[vdW-DF-cx] Hf₂Se₄Br₃Cl (space group P1) (remark: doubtful: it includes the strain energy of another functional's geometry): enthalpy of mixing ΔH_mix from the P1̄ end members HfSe₂Cl₂ and HfSe₂Br₂ = 2.209 meV per atom